First-principles data

When BaS₃Te (001) [Pnma, No. 62] (22.0 Å film) is calculated with r2SCAN, the EA is 2.83 eV.